First-principles data

the reaction Al(CH2CHCH2)Cl* → Al(CH2CHCH2)* + Cl* on Al-terminated Ni2Al3(10-11)
functional: rev-vdW-DF2
remark: this method puts whole depositions too far uphill
reaction energy for separately adsorbed reactants and products: 0.00 eV

fluorinated monoclinic ZrO2(-111), with 18.0 F per nm², ligand transfer F* + TiCl4 → Cl* + TiFCl3, which hands Cl to a top Zr atom (originally bonded to 5 F and 3 O; already with 1 Cl in place of as many F), 1.33 nm² cell
functional: r2SCAN+rVV10
remark: not checked against measurements; the ligand ends on another atom; the starting surface has a lower form; the surface is metastable, as it has a lower form
energy change from the most tightly bound state found to the separated products: 1.19 eV